First-principles data

Zr3GeN (space group Cmcm), (100) surface, ending in Zr3GeN over Zr3GeN | r2SCAN | directionally averaged tensile surface stress: 1.2 N/m
SrGe2 (001) (space group Pnma), Sr-terminated, with 2 Ge beneath | r2SCAN | directionally averaged tensile surface stress: 0.3 N/m